Compound; Symmetry; System; Functional; Remark; Result
individual Ir ad-atom on Ir(111) whose topmost layer has one in four atoms replaced by Cu; -; -; transition-state theory on PBEsol with r²SCAN+rVV10's prefactor; "not checked against measurements; the added element's arrangement is assumed"; "k_hop per path along the easiest direction (T = 25 °C) 0.00051 s⁻¹; k_hop per path along the easiest direction (T = 100 °C) 0.74 s⁻¹; k_hop per path along the easiest direction (T = 250 °C) 3000 s⁻¹; k_hop per path along the easiest direction (T = 400 °C) 300000 s⁻¹"
CuNbTe2; P21/m; r2SCAN structure, axes b < a < c; PBEsol + Boltzmann transport with a constant mean free path; not checked against measurements; "transverse orbital magnetoresistance Δρ/ρ at Bλ = 100 T nm (averaged over three axes) 2.1 %; transverse orbital magnetoresistance Δρ/ρ at Bλ = 1000 T nm (averaged over three axes) 55 %; longitudinal Lorentz-force magnetoresistance Δρ/ρ_0 (three-axis mean, B × mean free path = 100 T nm) 1.0 %; longitudinal Lorentz-force magnetoresistance Δρ/ρ_0 (three-axis mean, B × mean free path = 1000 T nm) 24 %"